Computed values

At the WC level, rhombohedral BiAlO3 shows a volume of 11.0 Å³ per atom.
At the PET-MAD-S 1.6 (machine-learned potential) level, Hf2CN (R-3m) (-3% biaxial strain in the (0001) plane) shows a volume of 11.6 Å³ per atom.